Calculated properties

| Formula | Case | Theory | Remark | Result |
|---|---|---|---|---|
| bare Ru(0001) | reaction Hf(NMe2)4 → C8H23HfN4* + H* (by C-H scission; Hf(NMe2)4 = tetrakis(dimethylamido)hafnium) at a full inhibitor layer of 1,2-ethanedithiol (bound by ethanedithiol → C2H5S2* + ½ H2; 3.2 per nm²), less one molecule per cell,, 1.57 nm² cell, gas at 10 Pa | transition-state theory on rev-vdW-DF2//r2SCAN+rVV10 | not checked against measurements; assumes that the H is carried off; with estimated vibrations | base-10 logarithm of the per-site net rate in s⁻¹ at 150 °C, assuming no competing reactions -4.6; base-10 logarithm of the per-site net rate in s⁻¹ at 250 °C, assuming no competing reactions -5.0; base-10 logarithm of the per-site net rate in s⁻¹ at 350 °C, assuming no competing reactions -5.2 |
| TiN(111) with F adsorbed at full coverage in the would-be N positions of the next layer | reaction F* + Hf(NEtMe)4 → NEtMe* + HfF(NEtMe)3 (Hf(NEtMe)4 = tetrakis(ethylmethylamido)hafnium), in-plane cell area 0.93 nm², pressure of the gas 10 Pa | transition-state theory on rev-vdW-DF2//r2SCAN+rVV10 | this method missed its lab check on sticking probabilities; a higher saddle may lie on the way; a structure isn't fully relaxed; crowded by its periodic images | Arrhenius parameter Ea for the rate constant from the adsorbed state at 250 °C 2.18 eV; lg(k/s⁻¹) for the reaction starting from the adsorbed state, 250 °C -11.2; log10(k_−1/s⁻¹) for the reverse step at 250 °C -2.6; log10 of the reactive sticking probability at 250 °C -23.5 |
| amorphous SiO2 surface with an OH density of 4.1 nm⁻² | reaction O-H* + GaCl3 → O-GaCl2* + HCl at a full inhibitor layer of (dimethylamino)trimethylsilane (bound by SiMe3(NMe2) + H* → SiC3H9* + C2H7N; 2.8 per nm²), less one molecule per cell,, in-plane cell area 1.45 nm², pressure of the gas 10 Pa | transition-state theory on rev-vdW-DF2//r2SCAN+rVV10 | not checked against measurements; one patch of a glass that a learned potential made; the slab has a lower form; with estimated vibrations | Arrhenius parameter Ea for the rate constant from the adsorbed state at 250 °C 0.84 eV; lg(k/s⁻¹) for the reaction starting from the adsorbed state, 250 °C 5.0; log10(k_−1/s⁻¹) for the reverse step at 250 °C 9.4; Ea,des of the gaseous product at 250 °C (Arrhenius) 0.34 eV; log10 of the desorption rate constant of the gaseous product in s⁻¹ at 250 °C 12.2; log10 of the reactive sticking probability at 250 °C -4.3 |
| bare W(110) | reaction Mo(PhEt)2 → C16H19Mo* + H* (by C-H scission; Mo(PhEt)2 = bis(ethylbenzene)molybdenum) at a full inhibitor layer of aniline (bound by aniline → C6H6N* + ½ H2; 2.7 per nm²), less one molecule per cell,, 1.48 nm² cell, gas at 10 Pa | transition-state theory on r2SCAN+rVV10 | not checked against measurements; a structure isn't fully relaxed; with estimated vibrations | log10 of the reactive sticking probability at 250 °C 0.0 |
| Si(110), with one H on each top Si atom | Mo(CO)6 adsorbed, 1.25 nm² cell | r2SCAN+rVV10 | - | minimum O(molecule)–Si(surface) distance 3.54 Å |
| fluorine-functionalized amorphous HfO2 at a coverage of 6.7 F/nm² | reaction F* + Hf(NMe2)4 → NMe2* + HfF(NMe2)3 (Hf(NMe2)4 = tetrakis(dimethylamido)hafnium), supercell area of 1.19 nm² | r2SCAN+rVV10 | crowded by its periodic images; one patch of a glass that a learned potential made; the slab has a lower form | dTS(Hf–F) of the bond formed in the reaction 2.08 Å; dTS(N–Hf) of the bond formed in the reaction 2.12 Å; dTS(Hf–N) of the bond cleaved in the reaction 3.01 Å; lower bound on the imaginary frequency of the transition state 61 1/cm |
| bare cubic TaN(100), distorted | reaction MoOF4 → MoF4* + O*, in-plane cell area 1.54 nm², pressure of the gas 10 Pa | transition-state theory on r2SCAN+rVV10 | this method missed its lab check on sticking probabilities; a lower path may exist; a structure isn't fully relaxed; the ideal slab's distortion is peculiar to this cell | Arrhenius parameter Ea for the rate constant from the adsorbed state at 250 °C 1.30 eV; log10 A (s⁻¹), reaction from the adsorbed state, 250 °C 13.5; lg(k/s⁻¹) for the reaction starting from the adsorbed state, 250 °C 0.9; log10 of the reactive sticking probability at 250 °C 0.0 |
| a-Si3N4 with 4.3 NH2/nm² and 4.3 NH/nm² | reaction [C9H21NO3Si]H* + Ru(EtCp)2 → [C9H21NO3Si]Ru(EtCp)* + EtCpH (Ru(EtCp)2 = bis(ethylcyclopentadienyl)ruthenium) at a full inhibitor layer of (3-aminopropyl)triethoxysilane (bound by APTES → SiC9H22NO3* + H*; 1.7 per nm²), supercell area of 1.16 nm² | optB88-vdW//r2SCAN+rVV10 | not checked against measurements; a spectator ligand has slipped on or left its metal; its edge-sharing tetrahedra may be unusually reactive; one patch of a glass that a learned potential made; the reference layer relaxed to a lower form; the slab has a lower form | energy of the adsorbed products relative to the separated reactants 2.02 eV |
| hydroxylated monoclinic ZrO2(-111), with 4.5 bridging OH per nm², carrying the product of O-H* + Ru(cymene)(chd) → O-Ru(cymene)(chd·H)* | reaction Ru(cymene)(chd·H)* + H2 → Ru(chd·H)(H2)* + cymene (with the co-reactant's H-H bond parted), in-plane cell area 1.33 nm², pressure of the gas 10 Pa | transition-state theory on rev-vdW-DF2//r2SCAN+rVV10 | not checked against measurements; a higher saddle may lie on the way; a lower path may exist; the adsorbed product is no minimum; the saddle covers only part of the step | base-10 logarithm of the per-site net rate in s⁻¹ at 150 °C, assuming no competing reactions -12.8; base-10 logarithm of the per-site net rate in s⁻¹ at 250 °C, assuming no competing reactions -8.6; base-10 logarithm of the per-site net rate in s⁻¹ at 350 °C, assuming no competing reactions -5.8; base-10 logarithm of the per-site net rate in s⁻¹ at 450 °C, assuming no competing reactions -3.9 |
| wurtzite CoO(0001) with 5.7 bridging OH per nm² (a model of cobalt's native oxide) | reaction O-H* + HfCp(NMe2)3 → O-Hf(C5H5)(NMe2)2* + HNMe2 (HfCp(NMe2)3 = (cyclopentadienyl)tris(dimethylamido)hafnium), 1.40 nm² cell | optB88-vdW//r2SCAN+rVV10 | not checked against measurements; this method nearly closes the oxide's gap | energy of the adsorbed products relative to the separated reactants -3.03 eV; reaction energy including product desorption, relative to the separated reactants -2.42 eV; energy required to desorb the gaseous product 0.61 eV |
| bare Mo(110) | reaction CHO2* + H2 → HCOOH + H* at a full inhibitor layer of HCOOH (bound by HCOOH → CHO2* + ½ H2; 7.2 per nm²), 1.54 nm² cell | rev-vdW-DF2//r2SCAN+rVV10 | r2SCAN+rVV10 missed its lab check on layers' densities and losses; a lower path may exist; the saddle may be that of another motion | activation barrier from the adsorbed state 1.54 eV; energy of the transition state with respect to the separated reactants 1.44 eV |
| bare copper(111) | reaction HfCpCl3 → Hf(C5H5)Cl2* + Cl* (HfCpCl3 = trichloro(cyclopentadienyl)hafnium) at a full inhibitor layer of acetic acid (bound by AcOH → C2H3O2* + ½ H2; 6.7 per nm²), supercell area of 1.48 nm² | r2SCAN+rVV10 | not checked against measurements; an unconfirmed saddle; the inhibitors move aside, over an unknown barrier | energy of the transition state with respect to the separated reactants 0.47 eV; activation barrier from the adsorbed state 0.91 eV; ΔETS, inhibited minus uninhibited surface, each at its best site 1.56 eV |
| Mo native oxide, modeled as a-MoO3 with 4.1 OH/nm² | reaction RuCp2 → Ru(C5H5)* + C5H5* (RuCp2 = bis(cyclopentadienyl)ruthenium), supercell area of 1.46 nm² | HSE06-D3(BJ)//r2SCAN+rVV10 | r2SCAN+rVV10 missed its lab check on barriers; a higher saddle may lie on the way; a lower path may exist; a structure isn't fully relaxed; an electron probably moves on adsorption; its electronic state is in doubt; one patch of a glass that a learned potential made; the adsorbed molecule is an ion; the path was followed in a higher electronic state; the saddle covers only part of the step | activation barrier from the adsorbed state 3.57 eV |
| bare Pt(111) | reaction Hf(NMe2)4 → C8H23HfN4* + H* (by C-H scission; Hf(NMe2)4 = tetrakis(dimethylamido)hafnium) at a full inhibitor layer of butylphosphonic acid (bound by BuPO3H2 → PC4H10O3* + ½ H2; 4.8 per nm²), 1.67 nm² cell | rev-vdW-DF2//r2SCAN+rVV10 | not checked against measurements; from a constrained structure, not a true saddle; its electronic state is in doubt; other bonds change too | energy of the transition state with respect to the separated reactants 5.66 eV; activation barrier from the adsorbed state 6.68 eV; ΔETS, inhibited minus uninhibited surface, each at its best site 8.42 eV |
| amorphous Al2O3 with 7.2 OH per nm² | reaction O-H* + MoO2(acac)2 → O-MoO2(acac)* + Hacac (MoO2(acac)2 = bis(acetylacetonato)dioxomolybdenum) at a full inhibitor layer of acetylacetone (enol) (bound by Hacac + OH* → C5H7O2* + H2O; 3.6 per nm²), less one molecule per cell,, 1.11 nm² cell, gas at 10 Pa | transition-state theory on ωB97M-V//r2SCAN+rVV10 | not checked against measurements; crowded by its periodic images; from a constrained structure, not a true saddle; one patch of a glass that a learned potential made; the inhibitors move aside, over an unknown barrier; the slab has a lower form; the top may be a constrained point on the way into the layer; with estimated vibrations | base-10 logarithm of the per-site net rate in s⁻¹ at 150 °C, assuming no competing reactions -3.8; base-10 logarithm of the per-site net rate in s⁻¹ at 250 °C, assuming no competing reactions -3.9; base-10 logarithm of the per-site net rate in s⁻¹ at 350 °C, assuming no competing reactions -4.1 |
| 4H-SiC(0001) with 1 ML of OH (one atop each surface Si) | bis(cyclopentadienyl)ruthenium adsorbed, supercell area of 0.98 nm² | r2SCAN+rVV10 | not checked against measurements; on the hexagonally stacked one of this polytype's two terraces | E_ads of the molecule (negative = bound) -0.57 eV |
| hydroxyl-covered hexagonal La2O3(0001) (OH coverage 10.0 nm⁻²) | reaction Ru(tmm)(CO)3 → Ru(tmm)(CO)2* + CO (Ru(tmm)(CO)3 = tricarbonyl(trimethylenemethane)ruthenium) at a full inhibitor layer of aniline (bound by aniline + OH* → C6H6N* + H2O; 3.3 per nm²), supercell area of 1.20 nm² | ωB97M-V//r2SCAN+rVV10 | not checked against measurements; from a constrained structure, not a true saddle; the slab has a lower form; the surface has many forms, and lower ones may exist | energy of the transition state with respect to the separated reactants 3.03 eV; activation barrier from the adsorbed state 3.80 eV; ΔETS, inhibited minus uninhibited surface, each at its best site 2.23 eV |
| GaN(0001) with 0.75 ML OH + 0.25 ML H2O on the surface Ga atoms | reaction O-H* + Ru(EtCp)2 → O-Ru(EtCp)* + EtCpH (Ru(EtCp)2 = bis(ethylcyclopentadienyl)ruthenium), supercell area of 1.05 nm² | r2SCAN+rVV10 | the polar slab has an unscreened field; the slab has a lower form | zero-point energy correction to the transition-state energy relative to the separated reactants 0.04 eV |
| bare iridium(111) | reaction HfCl4 → HfCl3* + Cl* at a full inhibitor layer of aniline (bound by aniline → aniline*; 1.3 per nm²), in-plane cell area 1.59 nm², pressure of the gas 10 Pa | transition-state theory on rev-vdW-DF2//r2SCAN+rVV10 | not checked against measurements; the product can fall back, so it assumes a further step that takes 1 s; with estimated vibrations | base-10 logarithm of the per-site net rate in s⁻¹ at 150 °C, assuming no competing reactions 0.3; base-10 logarithm of the per-site net rate in s⁻¹ at 250 °C, assuming no competing reactions 0.4; base-10 logarithm of the per-site net rate in s⁻¹ at 350 °C, assuming no competing reactions 0.4 |